Simulation summary

CuPdBiSe3 [P212121], (010) surface, 7.9 Å film by rMS-RPBEl (remark: doubtful: it includes the strain energy of another functional's geometry) => specific surface energy 0.38 J/m^2
PbGeTeO₆(112̄0) surface [P312, trigonal], t_film = 10.2 Å by HSE => specific surface energy 0.89 J/m^2
AgH3NBr [P21/m], (010) surface, 14.8 Å film by r2SCAN+D3(BJ)-ATM => specific surface energy 0.20 J/m^2
Sr₃YZn₄ intermetallic [P4/mmm, tetragonal], (110) surface plane, t_film = 7.9 Å by r²SCAN => specific surface energy 0.72 J/m^2
SrCu2AsSb [P4/nmm], (100) surface, 6.6 Å film by r²SCAN => specific surface energy 0.71 J/m^2
V4W [R-3m], (11-20) surface, 8.5 Å film by r²SCAN => specific surface energy 2.80 J/m^2
Pt₂NiCu₅ intermetallic [R3m, rhombohedral], (112̄0) surface plane, t_film = 3.9 Å by EAM (force field) => specific surface energy 2.24 J/m^2
copper tin arsenide (CuSn₂As₃) [Cc, monoclinic], (010) surface plane, t_film = 6.2 Å by optPBE-vdW (remark: doubtful: it includes the strain energy of another functional's geometry) => specific surface energy 0.66 J/m^2
Ta₅W₄Pd intermetallic [P4/mmm, tetragonal], (110) surface plane, t_film = 9.1 Å by r²SCAN => specific surface energy 2.82 J/m^2
Li3PrSb2 [P-3m1], (10-10) surface, 7.9 Å film by SevenNet-l3i5 (machine-learned potential) => specific surface energy 0.82 J/m^2
Y₄CoPd intermetallic [C2/c, monoclinic], (001) surface plane, t_film = 7.6 Å by HSE (remark: doubtful: it includes the strain energy of another functional's geometry) => specific surface energy 0.98 J/m^2
palladium copper germanide (Pd₈CuGe₂) [Immm, orthorhombic], (001) surface plane, t_film = 5.7 Å by r²SCAN => specific surface energy 1.49 J/m^2